Simulation summary

ditantalum nitride (space group P$\bar{3}$1m), substitutional Be on the N site, energetically preferred site among the inequivalent ones / r²SCAN / Be Bader charge: 0.41 e / magnetic moment on the Be atom: 0 μ_B / defect relaxation volume: 5.8 Å³ / d$_{min}$(Be-Ta): 2.24 Å
diamond cubic silicon, F interstitial neighboring a substitutional Te atom, charge 0, spin 1/2, about C3v symmetry, nucleus: Si with 4 Si at 2.35 to 2.36 Å, 5.78 Å from the atom with the most spin, mean of 3 alike / PBEsol on HSE06 geometries (remark: the cell is far too small for this state; sensitive to the k-mesh) / Voronoi spin population of the atom: 0.005 electrons
adsorbed Sb monomer at a type-B step (triangular microfacet) on Ag(111) / r2SCAN+rVV10 / minimum Ag distance at the step's foot: 2.82 Å / QTAIM charge at the foot of the step: -0.03 e / absolute Hirshfeld spin moment at the foot of the step: 0.00 μ_B
HF$_{2}$⁻ attack on a Si(OH)$_{2}$F-GeH$_{3}$ cluster representing SiGe with Si–Ge bond rupture in aqueous medium, 3 additional explicit water molecules, 1 M etchant, associative mechanism / LC-ωPBE-D3(BJ)/SMD//B3LYP-D4 (remark: this method missed its lab check; ωB97M-V's barriers for Ge and SiGe are far above those from measured etch rates) / Gibbs free energy barrier at 25 °C (largest rise from the reactants or any preceding minimum): 68.9 kJ/mol / decadic logarithm of the Eyring–Polanyi rate per bond in s⁻¹ at 25 °C with etchant at 1 mol dm⁻³: 0.7
bare W(110), ordered monolayer of the carboxylic acid C12H25NO2 (R-COOH → RCOO* + ½ H2, R = 11-aminoundecyl), 4.04 molecules per nm², 2 per cell / r2SCAN+rVV10 on rev-vdW-DF2 geometries (remark: not checked against measurements; a carboxylate has bent over, and binds through its carbon too) / monolayer formation energy per molecule from the uncoated substrate and the vapor (negative values favorable): -3.24 eV
a-In-Zn-O (cation ratio In:Zn = 1:1), O atom (bonded to 2 In and 2 Zn; 2.70 Å from the defect) (the lower in coupling of 2 such) at an O vacancy with one H 4.6 Å away (charge -1; as H on metal; the missing O was bonded to 3 In and 1 Zn; the metals nearest to the vacant site are In at 1.7 Å, In at 2.3 Å, In at 2.5 Å, In at 2.5 Å and Zn at 3.5 Å) / HSE06 on r2SCAN geometries (remark: such values missed their lab check; a learned potential made the glass; it may ionize in a larger cell; metals trap two of the electrons, and in HSE06 such forms are almost never as stable as charge +1) / ¹⁷O quadrupole coupling C_Q (eQV_zz/h): -2.13 MHz
the reaction Cu(hfac)(vtms)(g) + 21/16 O2(g) → Cu(s) + vtms(g) + 5/4 CF4(g) + 7/8 CO2(g) + 23/8 CO(g) + HF(g), hfac: hexafluoroacetylacetonate, vtms: vinyltrimethylsilane, SiC5H12 / rev-vdW-DF2 (remark: this method missed its lab check, putting depositions too far uphill) / E$_{elec}$(products) − E$_{elec}$(reactants): -3.36 eV / Gibbs reaction energy at 200 °C, all gases at 1 bar each: -7.18 eV / Gibbs reaction energy at 300 °C, all gases at 1 bar each: -7.91 eV / Gibbs reaction energy at 400 °C, all gases at 1 bar each: -8.64 eV
Al2O3 on Al0.25Ga0.75N(0001), Al atom (bonded to 5 O at 1.77 to 2.25 Å; 3.3 Å from the defect's centre; 1.9 Å into the amorphous Al2O3 from the interface at the Ga face (0001) of Al0.25Ga0.75N) at interstitial H (charge +1; 0.7 Å into the amorphous Al2O3 from the interface at the Ga face (0001) of Al0.25Ga0.75N) in a stack / PBEsol ΔSCF on HSE06 geometries (remark: atoms' shifts narrowly missed their lab check; one small model of the interface; the glass has partly ordered; a bond of the stack has broken; the frozen core made Al's shifts 12% off in test molecules) / Al 2p chemical shift relative to the same atom in the absence of the defect: 0.26 eV / ΔE$_{B}$^initial(Al 2p) vs. the same atom without the defect: 0.28 eV / final-state relaxation contribution to the Al 2p BE shift vs. the same atom with no defect: -0.02 eV
amorphous multicomponent oxide with In, Ga and Zn cations in a mole ratio of 1:2:1, Ga atom (bonded to 4 O; 3.05 Å from the defect) at an O vacancy holding one H (charge +1; as H on metal; the missing O was bonded to 1 In and 2 Ga; nearest metals Ga at 1.8 Å, In at 2.3 Å, Zn at 2.8 Å, Zn at 2.8 Å and Zn at 3.1 Å) / LAK on r2SCAN geometries (remark: such values missed their lab check; a learned potential made the glass) / NQCC C_Q for Ga-71: 8.3 MHz
H$_{3}$PO$_{4}$-mediated Ge–O bond scission in the GeO$_{2}$ model cluster Ge(OH)$_{3}$-OGe(OH)$_{3}$ in water, 6 additional explicit water molecules, 1 M etchant, associative mechanism / ωB97M-V/SMD//B3LYP-D4 (remark: this method missed its lab check) / relative electronic energy of the pre-reactive complex (separated reactants set to zero): -75.7 kJ/mol / E$_{el}$(TS1, Ge-O formation) − E$_{el}$(separated reactants): -50.4 kJ/mol / ΔE$_{elec}$ of the first intermediate (adduct) vs. separated reactants: -58.3 kJ/mol / electronic energy of the second saddle point (H transfer) relative to the separated-reactant asymptote: -54.2 kJ/mol / relative electronic energy of the second intermediate (adduct, separated reactants set to zero): -61.7 kJ/mol / E$_{el}$(product complex) − E$_{el}$(separated reactants): -79.1 kJ/mol
gaseous NbCl4(OiPr)⁺, doublet, cation of: tetrachloro(isopropoxo)niobium / ωB97X-D3(BJ) (remark: the ion is at best metastable) / shortest central atom–ligand distance d(Nb–Cl): 2.230 Å / center-to-ligand d$_{max}$(Nb–Cl): 2.421 Å / internuclear separation R(Nb–O): 1.748 Å / min ∠Cl-Nb-Cl: 63 degrees / θ$_{max}$(Cl–Nb–Cl): 143 degrees / smallest angle subtended at niobium by its chlorine and oxygen neighbours: 105 degrees
amorphous In-Zn oxide (In:Zn = 1:5), Zn atom (bonded to 4 O at 1.92 to 2.08 Å), defect-free, quenched sample 3 / r²SCAN (remark: such values missed their lab check; a learned potential made the glass) / ⁶⁷Zn NMR quadrupolar coupling parameter C_Q: 21.9 MHz / EFG asymmetry parameter η: 0.41